DFT results

PET-OMat-S (machine-learned potential) predicts that MgRh₂SiSnY (C2/m) has a volume of 18.6 A^3/atom.
PET-OMat-S (machine-learned potential) gives LaTl5S4 (C2/m) a volume of 32.7 A^3/atom.
DFT (r2SCAN) gives FeGaMnMo (F4̄3m) a volume of 12.3 A^3/atom.
r²SCAN+D3(BJ)+SOC predicts that BiSbSSe2 (Pm) has a volume of 27.0 A^3/atom.